DFT results

Formula  Space group  System  Theory  Remark  Result
Li2Ga  Cmcm  r2SCAN structure, axes c < a < b  HSE06  -  ballistic conductance per area (across the (111) plane) 0.488 ×10¹⁵ S/m²
formerly bare AlN(10$\bar{1}$0) after exchanging 4.3 N per nm² for Cl at 3 Cl per N  -  reaction N(surface) + 3/2 Cl2(g) → 3 Cl(surface) + 1/2 N2(g), surface unit cell of 0.93 nm²  RPBE//r2SCAN+rVV10  not checked against measurements; a rebuilt layer, which a real surface needn't reach  mean reaction energy (from zero up to this coverage) -4.46 eV
amorphous InGaZnO$_4$ quenched at 3 K/ps  -  O atom (bonded to 1 In, 1 Ga and 1 Zn; 3.71 Å from the defect) at interstitial H (charge -1; as a hydroxyl; nearest metals Zn at 2.4 Å, Ga at 2.5 Å, In at 2.6 Å, In at 2.7 Å and Zn at 3.0 Å)  LAK on r2SCAN geometries  such values missed their lab check; a learned potential made the glass; it may ionize in a larger cell; metals trap two of the electrons, and in HSE06 such forms are almost never as stable as charge +1; includes a lasting rearrangement of the glass  quadrupole coupling C_Q of ¹⁷O 3.10 MHz
SiO$_2$ (amorphous, 4.1 surface OH per nm²)  -  N atom (in a molecule with no bond to the surface; bonded to 2 C; accepting an H bond from O) of intact adsorbed pyridine, surface coverage 0.69 nm⁻²  r2SCAN ΔSCF on r2SCAN+rVV10 geometries  its lab check passed, but had no case like this; one small patch, and a learned potential made the glass; the surface is metastable, as it has a lower form  core-level N 1s binding energy (from the vacuum level of the adsorbate-free surface, calibrated to one measured line) 404.99 eV
ordered Ga$_{0.125}$Al$_{0.875}$N  No. 8  Al-site W, ordered alloy, Wyckoff position 4b, coordinated by 4 N at an average distance of 1.89 Å  r2SCAN  this charge state isn't settled  distance from the W atom to its nearest neighbour, N (charge 0) 2.02 Å; displacement of the W atom from the lattice site (charge 0) 0.22 Å; distance from the W atom to its nearest neighbour, N (charge -1) 2.06 Å; displacement of the W atom from the lattice site (charge -1) 0.54 Å; distance from the W atom to its nearest neighbour, N (charge -2) 2.12 Å; displacement of the W atom from the lattice site (charge -2) 0.27 Å
amorphous Si$_3$N$_4$ film surface with NH$_2$ and NH site densities of 4.3 and 4.3 nm⁻², respectively  -  reaction N-H* + MoCl5 → N-MoCl4* + HCl at a full inhibitor layer of acetic acid (bound by AcOH + NH2* → C2H3O2* + NH3; 4.3 per nm²), lateral cell area 1.16 nm², under 10 Pa of gas  transition-state theory on rev-vdW-DF2//r2SCAN+rVV10  not checked against measurements; a higher saddle may lie on the way; from a constrained structure, not a true saddle; its edge-sharing tetrahedra may be unusually reactive; one patch of a glass that a learned potential made; the by-product is still bonded; the slab has a lower form; with estimated vibrations  log10 of the reverse rate constant in s⁻¹ (400 °C) 9.1
gas-phase reaction [Be(OMe)2]2 → 2 Be(OMe)2  -  -  ωB97M-V//PBE0-D3(BJ)  not checked against measurements  dissociation enthalpy at 298 K 232.4 kJ/mol; Gibbs energy of reaction at 298 K and 1 bar 160 kJ/mol; Gibbs energy of reaction at 500 K and 1 bar 112 kJ/mol; Gibbs energy of reaction at 700 K and 1 bar 66 kJ/mol
amorphous Ga$_2$O$_3$ (a-Ga$_2$O$_3$)  -  Ga atom (neighbours O at 1.85, 1.85 and 1.89 Å; nearest metal Ga at 2.82 Å; 1.41 Å from the defect) with the most spin in its sphere at an O vacancy holding one H (charge 0; as H on metal; the missing O was bonded to 3 Ga; nearest metals Ga at 1.4 Å, Ga at 1.8 Å, Ga at 2.6 Å, Ga at 3.4 Å and Ga at 3.5 Å)  HSE06 on r2SCAN geometries  not checked against measurements; a learned potential made the glass; this method's Ga and In couplings were 30 to 70% too small in two measured radicals; the isotropic part lacks core polarization; this form is never the stable one in HSE06  isotropic ⁶⁹Ga hyperfine coupling 2190 MHz; principal ⁶⁹Ga hyperfine value (smallest in size) 2117 MHz; principal ⁶⁹Ga hyperfine value (middle in size) 2122 MHz; principal ⁶⁹Ga hyperfine value (largest in size) 2332 MHz
gas-phase reaction TiF(OMe)3 → Ti(OMe)3 + F  -  -  PBE0-D3(BJ)  -  bond dissociation enthalpy at 298 K 553.3 kJ/mol; reaction entropy at 298 K and 1 bar 176 J/(mol K)
SiCl$_2$I$_2$(ads) on the mixed Mo–Si termination of tetragonal MoSi$_2$(110)  -  -  optB88-vdW//rev-vdW-DF2  the same calculation in rev-vdW-DF2 missed its lab check  adsorption energy (negative if bound) -2.79 eV; formation energy (against HCl(g), SiH4(g), HI(g) and H2(g)) -5.74 eV
SiO$_2$/GaN (polar faces)  -  O atom (bonded to 1 Si at 1.64 Å and 2 Ga at 1.94 to 2.10 Å; 0.6 Å into the amorphous SiO2 from the interface at the Ga face (0001) of GaN) in a stack  HSE06  one small model of the interface  intrinsic-atomic-orbital (IAO) charge of O (ground state) -0.81 e
bare bixbyite In2O3(111)  -  reaction In* + 3 HCl(g) + NMe3(g) → In vacancy holding 3 H + InCl3(NMe3)(g) at a top In atom (originally bonded to 5 O), 1.78 nm² cell  rev-vdW-DF2//r2SCAN+rVV10  not checked against measurements; the last uptake includes an O atom's return to its site  overall reaction energy per atom removed -2.72 eV
N DB with two Si back bonds near the Si$_4$O$_5$N$_2$/(001) Si interface  -  4.6 Å into the amorphous Si4O5N2 from interface 2, total charge 0, reaction: N-H + H′2 → N-H′ + HH′  r2SCAN  one path at one site in one model; not checked against measurements  reverse barrier 3.07 eV
adsorbed cyclo-CH(O)CH$_2$CH$_2$CHCHCH on the (0001) surface of ruthenium  -  -  r2SCAN+rVV10//rev-vdW-DF2  the same calculation in rev-vdW-DF2 missed its lab check  formation energy (against H2O(g), CH4(g) and H2(g)) 4.76 eV
the gas-phase reaction SiF4 → SiF3 + F  -  -  a collision-limit estimate on ωB97M(2)//PBE0-D3(BJ) with Lindemann falloff  not checked against measurements  log10 of an upper bound on the rate constant in s⁻¹ (300 °C, in 100 Pa of N2) -44.1
the reaction SiH3SiHSiH3* → SiH3SiH* + SiH3* on Si-terminated C49-TiSi2(021) (axes a < c < b)  -  -  optB88-vdW//rev-vdW-DF2  not checked against measurements  reaction energy (each species adsorbed separately) -0.52 eV
GaP(110) surface without adsorbates  -  recoil ejection of P from the surface, one trajectory with 8.15 eV imparted along the outward normal to P lying 0.01 Å below the uppermost atom and held to the surface by 3 P-Ga bonds, 1.25 nm² surface cell at 0 K  r2SCAN molecular dynamics  -  gain in potential energy (at 88.89 fs) 6.27 eV
wurtzite AlN doped with Si (6.25% of cation sites), charge-compensated by cation vacancies (2.08% of cation sites)  -  (0001)-oriented film at -1% biaxial strain, single Al$_{44}$Si$_3$N$_{48}$ special quasirandom structure  r2SCAN  not checked against measurements  static permittivity perpendicular to c (at fixed strain) 7.78; static permittivity along c (at fixed strain) 9.16
a-HfO$_2$ with an OH site density of 6.7 sites/nm²  -  reaction [C4H10N]* + Hf(NMe2)4 → NMe2* + [C4H10N]Hf(NMe2)3 (Hf(NMe2)4 = tetrakis(dimethylamido)hafnium) at a full inhibitor layer of butylamine (bound by BuNH2 + OH* → C4H10N* + H2O; 4.2 per nm²), less one molecule per cell,, lateral cell area 1.19 nm², under 10 Pa of gas  transition-state theory on rev-vdW-DF2//r2SCAN+rVV10  not checked against measurements; from a constrained structure, not a true saddle; one patch of a glass that a learned potential made; the constraint may raise the top; the products lie above the transition state; with estimated vibrations  log10 of the rate constant of the reaction from the adsorbed state in s⁻¹ (250 °C) -3.0
zinc-blende Ge$_{0.5}$Si$_{0.5}$  No. 216  interstitial Na atom, ordered approximant, net defect charge +1 e, 1×10²⁶ defects/m³, e-ph scattering omitted  r2SCAN + T-matrix and Boltzmann transport  this method missed its lab check on dopants that give free carriers; the real, disordered material conducts heat much less well  mean phonon-defect scattering rate from the force-constant change alone (0.5 THz) 0.0027 ns⁻¹; mean phonon-defect scattering rate from the force-constant change alone (1 THz) 0.048 ns⁻¹; mean phonon-defect scattering rate from the force-constant change alone (1.5 THz) 0.29 ns⁻¹; mean phonon-defect scattering rate from the force-constant change alone (2 THz) 1.3 ns⁻¹; mean phonon-defect scattering rate from the force-constant change alone (3 THz) 32 ns⁻¹; mean phonon-defect scattering rate from the force-constant change alone (4 THz) 75 ns⁻¹
SiMeCl3 adsorbed on bare Mo(110)  -  molecularly adsorbed at 0.89 per nm²  r2SCAN+rVV10  at best metastable, as a reacted form is lower in r2SCAN+rVV10  shortest bond from adsorbate Cl to surface Mo 2.72 Å; largest change in Si-Cl bond length on adsorption 0.037 Å; largest change in Si-C bond length on adsorption -0.009 Å; largest change in C-H bond length on adsorption 0.006 Å
In-Ga-Zn oxide (amorphous, 4:1:1 metal atomic ratio)  -  In atom (bonded to 5 O at 2.09 to 2.16 Å), quenched structure 1, no defects  LAK on r2SCAN geometries  such values missed their lab check, which had only other elements; a learned potential made the glass  quadrupole coupling C_Q of ¹¹⁵In 174 MHz
Si(100)-(2×1), with one H on each dimer atom  -  reaction Si-H* + HfCp(NMe2)3 → Si-Hf(C5H5)(NMe2)2* + HNMe2 (HfCp(NMe2)3 = (cyclopentadienyl)tris(dimethylamido)hafnium), 1.18 nm² cell  r2SCAN+rVV10  this method missed its lab check on barriers  activation barrier (from the adsorbed state) 0.57 eV; transition-state energy (relative to the separated reactants) -0.09 eV
Cl_N in freestanding 1L ZrNCl (β phase)  -  -  rev-vdW-DF2  depends on the cell's size; a carrier spreads over the cell; such values missed their lab check  transition level above valence band (+2/+1) 1.00 eV; transition level below conduction band (+2/+1) 0.91 eV; transition level relative to the vacuum level (+2/+1) -5.87 eV